Computed values

Crystal & Symmetry & System & Method & Remark & Result \\
\hline
tetragonal B$_3$As$_2$Sb & I$\bar{4}$m2, no. 119 & phosphorus incorporated on the arsenic sublattice (PAs), 1 out of 10 & DFT-HSE06 & doubtful: it includes the strain energy of another functional's geometry & substitutional energy -0.5 eV \\
(0 1 0) orthorhombic Ge$_3$Si surface & Pmc2$_1$, no. 26 & 13.7-Å-thick slab passivated with hydrogen & DFT-HSE06 & - & computed smallest valence-to-conduction band gap at the same k-point 1.328 eV \\